{"compound": "Al2O3 (amorphous, 7.2 surface F per nm²)", "system": "surface Al atom (bonded to F and 3 O; 1.6 Å below the adsorbate-free surface's top heavy atom) beside intact adsorbed AlMe3, surface coverage 0.90 nm⁻²", "method": "r²SCAN on r²SCAN+rVV10 geometries", "remark": "one small patch, and a learned potential made the glass; the surface is metastable, as it has a lower form; partly dissociated, with a bond stretched by over 18%; at best metastable, as a reacted form is lower; a bond of the surface opens", "Bader charge of Al (ground state) [e]": 2.49, "Bader charge of Al (with the core hole, counting its charge) [e]": 2.96}